Simulation summary

Within HSE, the (1 1 1) face of cubic Sc$_{6}$In$_{2}$N (scandium indium nitride) (Fm-3m) (t$_{film}$ = 20.6 Å) is found to have a calculated E$_{gap}$ of 0.00 eV.
The (1 0 0) face of tetragonal Hg$_{2}$ZnSTe$_{2}$ (I-4m2) (t$_{film}$ = 10.9 Å) was studied in LDA (remark: doubtful: it includes the strain energy of another functional's geometry), where its surface formation energy equals 0.31 J/m².
Within PET-OMAD-S (machine-learned potential), the neutral point defect $\mathrm{V_{Sr}}$ in tetragonal SrAl$_{12}$ intermetallic (I4/mmm) (52-atom simulation cell, Al-rich chemical potentials) is found to have a defect formation enthalpy ΔH$_{f}$ of 2.05 eV.
The (010) surface of La6GeTe3S2 (C2/m) (6.4 Å film) was studied in HSE (remark: doubtful: it includes the strain energy of another functional's geometry), where its surface formation energy equals 0.77 J/m².
Within AM05, the point defect $\mathrm{Zn_{Ni}}$ in hexagonal CaYNi$_{2}$As$_{2}$ (calcium yttrium nickel arsenide) (P6$_{3}$/mmc) (1-in-12 replacement) (remark: doubtful: it includes the strain energy of another functional's geometry) is found to have a substitution energy E$_{sub}$ of 0.34 eV.
Within PBEsol+DMFT, a nanosheet of tetragonal V$_{2}$S (vanadium sulfide) (P4/nmm) (2 layers thick) is found to have a maximum PM-phase persistent d-shell moment of 0.251 μB, a maximum short-time (τ = 0) d-shell moment of 1.869 μB and a mass enhancement factor of 1.282.
The (1 1 0) face of tetragonal Fe$_{2}$Ni$_{3}$Cu intermetallic (P4/mmm) (t$_{film}$ = 7.0 Å) was studied in r²SCAN, where its total magnetic moment per atom equals 1.35 μB per atom.
Within r²SCAN, Ni substituting for Co in TiCoPdGa (F-43m) (1 in 8) is found to have a DOS within ~0.4 eV of E$_{F}$ of 0.416 states/eV per atom, a spin polarization around the Fermi energy of 28.40 %, a total spin moment per cell of 12.1 μB and a highest spin moment of any atom of 1.643 μB.
A sheet of AlCl3 (R-3) (4 layers) was studied in r²SCAN+D3(BJ), where its conduction-band effective mass equals 1.29 m₀.
Within HSE, the (1 1 0) face of orthorhombic SrPtIn$_{4}$ intermetallic (Cmcm) (t$_{film}$ = 8.8 Å) is found to have a workfunction of 3.42 eV.
The (1 0 0) face of orthorhombic NbWMo$_{2}$ intermetallic (Immm) (t$_{film}$ = 6.3 Å) was studied in HSE, where its workfunction equals 4.05 eV.
The (11-20) surface of Ge6SiC (R3m) (9.5 Å film) was studied in HISS (remark: doubtful: this k-mesh is coarse for a metal), where its ionization energy equals 5.05 eV.
The (0001) surface of Cu3Si (P63/mmc) (4.1 Å film) was studied in PBEsol+D3(BJ)-ATM, where its surface formation energy equals 1.97 J/m².
orthorhombic Ag$_{2}$Al$_{6}$As$_{3}$PTe$_{4}$ (Fmm2) was studied in GGA-PBEsol, where its m$_{h}$* (harmonic average over directions) equals 0.632 m₀ and its E$_{mix}$ (ref. AgAl$_{3}$As$_{2}$Te$_{2}$ and AgAl$_{3}$P$_{2}$Te$_{2}$, both P-4m2) equals 0.707 meV atom⁻¹.
Within r²SCAN+rVV10, CsCl-type PdAl is found to have a DOS within ~0.4 eV of E$_{F}$ of 0.326 states/eV per atom.
monoclinic CuZnP$_{2}$O$_{7}$ (C2/c) was studied in HSE, where its total magnetic moment per atom equals 0.09 μB per atom.